Task: estimate the HISS result for the L12 Rh$_{3}$Ta(111) surface (Pm$\bar{3}$m) (13.3 Å film).
Answer: DOS within ~0.2 eV of E$_{F}$ 0.535 states/eV per atom

Q: What does DFT-PBEsol give for the point defect Y$_{Ca}$ in rhombohedral CaSnO$_{3}$ (calcium tin oxide) (R$\bar{3}$) (1 in 8)?
A: The energy of substitution is -0.09 eV.

Q: What does DFT-PBEsol give for Na4Br3Cl (Pm-3m)?
A: The ρ$_{calc}$ is 3.026 g/cc, the nearest-neighbor distance averaged over all atoms is 2.931 angstrom, the a is 5.862 angstrom, the average distance between Cl and its 6 nearest neighbours is 2.931 angstrom and the average distance between Br and its 6 nearest neighbours is 2.931 angstrom.

Q: What does HSEsol give for the hexagonal Ga$_{5}$Sr(11$\bar{2}$0) surface (P6/mmm) (11.4 Å film)?
A: The workfunction is 3.37 eV.

Task: estimate the DFT-PBEsol result for the orthorhombic Nb$_{2}$O$_{8}$TaV(010) surface (Imm2) (10.2 Å film) (remark: not the ground state).
Answer: surface energy γ 0.68 J/m^2

Q: What does DFT (LDA) give for the hexagonal CuTe$_{2}$Ti$_{6}$(10$\bar{1}$0) surface (P$\bar{6}$2m) (6.1 Å film) (remark: doubtful: it includes the strain energy of another functional's geometry)?
A: The surface energy γ is 1.47 J/m^2.

Task: estimate the HSE12s result for beta-sodium azide.
Answer: calculated minimum vertical band gap 6.030 eV

Task: estimate the DFT-PBEsol result for the point defect Te$_{Cl}$ in monoclinic Cl$_{2}$O$_{5}$Sb$_{4}$ (P2$_{1}$/c) (1 in 8).
Answer: energy of substitution 2.72 eV